{"compound": "anticotunnite Li2O", "system": "at 12 GPa", "method": "HSE06 hybrid DFT", "distance from O to its farthest first-shell neighbor [Å]": 2.022, "volume strain ε_V [%]": -10.62}
{"compound": "PtSeO4", "space_group": "Cmcm", "system": "at 2.5 GPa", "method": "HSE06 hybrid DFT", "distance from O to its farthest first-shell neighbor [Å]": 2.036, "volume strain ε_V [%]": -2.616}
{"compound": "BaSrZr2O6", "space_group": "Imm2", "system": "-2% uniaxial strain along [100]", "method": "r2SCAN meta-GGA", "distance from O to its farthest first-shell neighbor [Å]": 2.119, "average strain perpendicular to the loading direction [%]": 0.500}
{"compound": "MoOBr2", "space_group": "C2/m", "system": "at 6 GPa", "method": "r2SCAN+rVV10", "distance from O to its farthest first-shell neighbor [Å]": 1.869, "volume strain ε_V [%]": -10.92}
{"compound": "MgV2O2F8", "space_group": "C2/m", "system": "+2% biaxial strain in the (001) plane", "method": "HSE06+D3", "distance from O to its farthest first-shell neighbor [Å]": 1.544, "(001) out-of-plane strain [%]": -1.772}
{"compound": "Bi2O2S", "space_group": "Pnnm", "system": "+1% biaxial strain in the (100) plane", "method": "HSE06 hybrid DFT", "distance from O to its farthest first-shell neighbor [Å]": 2.425}
{"compound": "γ-TaNO", "system": "-1.6% biaxial strain in the (100) plane", "method": "HSE06 hybrid DFT", "distance from O to its farthest first-shell neighbor [Å]": 1.953, "(100) out-of-plane strain [%]": 1.724}
{"compound": "C13H10N4O5", "space_group": "C2", "system": "at 1.5 GPa", "method": "r2SCAN+D3(BJ)", "distance from O to its farthest first-shell neighbor [Å]": 1.234, "volume strain ε_V [%]": -6.987}
{"compound": "Sr4NbSb3O14", "space_group": "Cm", "system": "-2% biaxial strain in the (001) plane", "method": "GGA-PBEsol", "distance from O to its farthest first-shell neighbor [Å]": 2.112, "(001) out-of-plane strain [%]": 1.357}
{"compound": "C2H2N4O12", "space_group": "P21/c", "system": "+2.4% biaxial strain in the (010) plane", "method": "r2SCAN+D3(BJ)", "distance from O to its farthest first-shell neighbor [Å]": 1.479, "(010) out-of-plane strain [%]": -1.320}
{"compound": "S2As2O9", "space_group": "P21/c", "system": "at 2 GPa", "method": "r2SCAN+D3(BJ)", "distance from O to its farthest first-shell neighbor [Å]": 1.758, "volume strain ε_V [%]": -7.654}
{"compound": "BiNbO4", "space_group": "C2/c", "system": "+1.5% biaxial strain in the (010) plane", "method": "HSE06 hybrid DFT", "distance from O to its farthest first-shell neighbor [Å]": 1.919, "(010) out-of-plane strain [%]": -1.280}
{"compound": "orthorhombic CaZrO3", "space_group": "Pnma", "system": "at 8 GPa", "method": "HSE06 hybrid DFT", "distance from O to its farthest first-shell neighbor [Å]": 2.401, "volume strain ε_V [%]": -4.360}
{"compound": "RbInI4O12", "space_group": "C2", "system": "-0.5% biaxial strain in the (001) plane", "method": "r2SCAN meta-GGA", "distance from O to its farthest first-shell neighbor [Å]": 2.142, "(001) out-of-plane strain [%]": 0.341}
{"compound": "Nb2O5", "space_group": "P-1", "system": "at 8 GPa", "method": "HSE06+D3", "distance from O to its farthest first-shell neighbor [Å]": 2.201, "volume strain ε_V [%]": -20.32}
{"compound": "Mg4La4N4SO3", "space_group": "Cm", "system": "+1.5% biaxial strain in the (001) plane", "method": "HSE06 hybrid DFT", "distance from O to its farthest first-shell neighbor [Å]": 2.371, "(001) out-of-plane strain [%]": -2.067}
{"compound": "KLiZnO2", "space_group": "C2/m", "system": "+1.2% uniaxial strain along [001]", "method": "r2SCAN meta-GGA", "distance from O to its farthest first-shell neighbor [Å]": 2.119, "average strain perpendicular to the loading direction [%]": -0.261}
{"compound": "P4SeO7", "space_group": "P-1", "system": "at 2 GPa", "method": "rev-vdW-DF2", "distance from O to its farthest first-shell neighbor [Å]": 1.718, "volume strain ε_V [%]": -10.28}
{"compound": "In2GaAlO6", "space_group": "Cm", "system": "-0.5% biaxial strain in the (010) plane", "method": "r2SCAN meta-GGA", "distance from O to its farthest first-shell neighbor [Å]": 2.180, "(010) out-of-plane strain [%]": 0.322}
{"compound": "Ta2MoO8", "space_group": "Cmm2", "system": "+1.6% biaxial strain in the (100) plane", "method": "r2SCAN meta-GGA", "distance from O to its farthest first-shell neighbor [Å]": 2.261, "(100) out-of-plane strain [%]": -0.921}
{"compound": "Ti5VSn2O2", "space_group": "Amm2", "system": "at 6 GPa", "method": "r2SCAN meta-GGA", "distance from O to its farthest first-shell neighbor [Å]": 2.079, "volume strain ε_V [%]": -3.898}
{"compound": "Cd2Zr3O8", "space_group": "C2/m", "system": "+1.5% biaxial strain in the (010) plane", "method": "HSE06 hybrid DFT", "distance from O to its farthest first-shell neighbor [Å]": 2.411, "(010) out-of-plane strain [%]": -0.828}
{"compound": "FeMnO3", "space_group": "P21/m", "system": "at 4 GPa", "method": "r2SCAN meta-GGA", "distance from O to its farthest first-shell neighbor [Å]": 2.255, "volume strain ε_V [%]": -3.001}
{"compound": "C6H14F2N2O10Sn2", "space_group": "P-1", "method": "r2SCAN+rVV10", "distance from O to its farthest first-shell neighbor [Å]": 1.275}